Calculated properties

4H-SiC, defect pair of a titanium dopant on a silicon site and a phosphorus dopant on a carbon site (Ti_Si–P_C), 4H polytype, charge 0, spin 1/2, on the quasi-cubic site of C and the quasi-cubic site of Si, about Cs symmetry, nucleus: Si with 4 C at 1.84 to 1.94 Å, 2.69 Å from the atom with the most spin, mean of 2 alike by DD-PBE0 on HSE06 geometries (remark: not fully relaxed) -> spin density integrated over the atom's Voronoi cell 0.024 electrons
Ga1 P1, defect pair of a magnesium dopant on a gallium site and a magnesium dopant on a gallium site (Mg_Ga–Mg_Ga), charge -1, spin 1/2, about C2v symmetry, nucleus: P with 4 Ga at 2.36 to 2.37 Å, 7.71 Å from the atom with the most spin, mean of 2 alike by PBEsol on HSE06 geometries (remark: probably depends on the cell's size) -> spin density integrated over the atom's Voronoi cell 0.024 electrons
monoclinic Ga₂O₃, iridium dopant on a gallium site (Ir_Ga), charge +2, spin 1, on the Ga site with 6 O at a mean 2.00 Å, about Cs symmetry, nucleus: Ir with 6 O at 1.91 to 2.01 Å, part of the defect and with the most spin by PBEsol on HSE06 geometries -> spin density integrated over the atom's Voronoi cell 1.015 electrons
Al1 N1, defect pair of the nitrogen vacancy and a scandium dopant on an aluminum site (V_N–Sc_Al), charge 0, spin 1/2, about Cs symmetry, nucleus: Al with 3 N at 1.89 to 1.92 Å, 2.99 Å from the atom with the most spin, mean of 2 alike by r²SCAN on HSE06 geometries -> spin density integrated over the atom's Voronoi cell 0.163 electrons
HfZrO4 [Pc], Sc on Hf's site next to interstitial H, polar orthorhombic phase, Hf and Zr in alternate (001) planes, charge -1, spin 1/2, about C1 symmetry, nucleus: Sc with 7 O at 2.10 to 2.32 Å and 1 H at 2.36 Å, part of the defect, 3.77 Å from the atom with the most spin by DD-PBE0 on HSE06 geometries (remark: this charge is never the stable one) -> spin density integrated over the atom's Voronoi cell 0.004 electrons
monoclinic ZrO₂ [P2₁/c, No. 14], defect pair of the oxygen vacancy and a niobium dopant on a zirconium site (V_O–Nb_Zr), charge 0, spin 1/2, on the O site with 4 Zr at a mean 2.21 Å, about C1 symmetry, nucleus: Zr with 7 O at 2.05 to 2.28 Å, 3.41 Å from the atom with the most spin by DD-PBE0 on HSE06 geometries -> spin density integrated over the atom's Voronoi cell 0.008 electrons
alpha-quartz SiO₂ [P3₂21, No. 154], defect pair of a germanium dopant on a silicon site and a gallium dopant on a silicon site (Ge_Si–Ga_Si), charge 0, spin 1/2, about C1 symmetry, nucleus: Si with 4 O at 1.60 to 1.62 Å, 3.97 Å from the atom with the most spin by DD-PBE0 on HSE06 geometries (remark: HSE06, which gave the structure, may spread the hole too far) -> spin density integrated over the atom's Voronoi cell 0.000 electrons
Ge, copper at a substitutional site (Cu_Ge), at the measured lattice, charge -2, spin 1/2, about Cs symmetry, nucleus: Ge with 1 Cu at 2.35 Å and 3 Ge at 2.44 to 2.46 Å, with the most spin by r²SCAN on HSE06 geometries (remark: probably depends on the cell's size; sensitive to the k-mesh) -> spin density integrated over the atom's Voronoi cell 0.152 electrons
Ga1 N1, lead dopant on a gallium site (Pb_Ga), charge 0, spin 1/2, about C3v symmetry, nucleus: Pb with 4 N at 2.23 to 2.25 Å, part of the defect, 2.25 Å from the atom with the most spin by DD-PBE0 on HSE06 geometries -> spin density integrated over the atom's Voronoi cell 0.188 electrons
As1 Ga1, defect pair of the gallium vacancy and a boron dopant on a gallium site (V_Ga–B_Ga), charge -2, spin 1/2, about Cs symmetry, nucleus: Ga with 4 As at 2.44 to 2.50 Å, 2.5 Å from the atom with the most spin, mean of 2 alike by r²SCAN on HSE06 geometries -> spin density integrated over the atom's Voronoi cell 0.011 electrons
zinc-blende Si₀.₅Ge₀.₅, defect pair of the fluorine interstitial and a boron dopant on a silicon site (Fᵢ–B_Si), an ordered alloy, charge -1, spin 1/2, about C3v symmetry, nucleus: Si with 4 Ge at 2.36 to 2.40 Å, 2.36 Å from the atom with the most spin, mean of 3 alike by PBEsol on HSE06 geometries (remark: this charge is never the stable one; probably depends on the cell's size) -> spin density integrated over the atom's Voronoi cell 0.037 electrons
monoclinic HfO2 [P21/c], Si on Hf's site next to W on Hf's site, charge +1, spin 1/2, about C1 symmetry, nucleus: Si with 4 O at 1.64 to 1.71 Å, part of the defect, 3.82 Å from the atom with the most spin by DD-PBE0 on HSE06 geometries -> spin density integrated over the atom's Voronoi cell 0.000 electrons
cubic Y2O3 [Ia-3], Al on Y's site, charge +2, spin 1, on the Y site with 6 O at a mean 2.28 Å, about C2 symmetry, nucleus: Y with 6 O at 2.24 to 2.37 Å, 4.96 Å from the atom with the most spin, mean of 2 alike by r²SCAN on HSE06 geometries -> spin density integrated over the atom's Voronoi cell 0.002 electrons
C [Fd3̄m, No. 227], defect pair of oxygen at a substitutional site and germanium at a substitutional site (O_C–Ge_C), charge -1, spin 1/2, about C1 symmetry, nucleus: C with 3 C at 1.47 to 1.55 Å and 1 Ge at 2.24 Å, 2.94 Å from the atom with the most spin by r²SCAN on HSE06 geometries -> spin density integrated over the atom's Voronoi cell 0.042 electrons
Hf1 O4 Si1 [I4₁/amd, No. 141], copper dopant on a hafnium site (Cu_Hf), charge -1, spin 1, about C2v symmetry, nucleus: Si with 4 O at 1.63 Å, 3.39 Å from the atom with the most spin, mean of 2 alike by DD-PBE0 on HSE06 geometries -> spin density integrated over the atom's Voronoi cell 0.003 electrons
cassiterite (SnO₂), gold dopant on a tin site (Au_Sn), charge 0, spin 1/2, about C2h symmetry, nucleus: Sn with 6 O at 2.02 to 2.07 Å, 3.75 Å from the atom with the most spin, mean of 2 alike by DD-PBE0 on HSE06 geometries -> spin density integrated over the atom's Voronoi cell 0.002 electrons
hexagonal La₂O₃, tin dopant on a lanthanum site (Sn_La), charge 0, spin 1/2, about C3v symmetry, nucleus: La with 7 O at 2.40 to 2.74 Å, 5.63 Å from the atom with the most spin, mean of 3 alike by PBEsol on HSE06 geometries (remark: this charge is never the stable one) -> spin density integrated over the atom's Voronoi cell 0.003 electrons
diamond cubic Si [Fd-3m], Bi on Si's site next to interstitial Si, charge 0, spin 1/2, about Cs symmetry, nucleus: Si with 3 Si at 2.29 to 2.34 Å and 1 Bi at 2.53 Å, part of the defect, 2.53 Å from the atom with the most spin by r²SCAN on HSE06 geometries -> spin density integrated over the atom's Voronoi cell 0.004 electrons
zircon-type ZrSiO₄, defect pair of an yttrium dopant on a zirconium site and a fluorine dopant on an oxygen site (Y_Zr–F_O), charge +1, spin 1/2, about C1 symmetry, nucleus: Si with 4 O at 1.60 to 1.67 Å, 1.67 Å from the atom with the most spin by r²SCAN on HSE06 geometries -> spin density integrated over the atom's Voronoi cell -0.010 electrons
alpha-Al₂O₃ [R3̄c, No. 167], defect pair of a zirconium dopant on an aluminum site and a silicon dopant on an aluminum site (Zr_Al–Si_Al), charge +1, spin 1/2, about C1 symmetry, nucleus: Si with 6 O at 1.69 to 1.91 Å, part of the defect, 3.31 Å from the atom with the most spin by r²SCAN on HSE06 geometries (remark: this charge is never the stable one) -> spin density integrated over the atom's Voronoi cell 0.013 electrons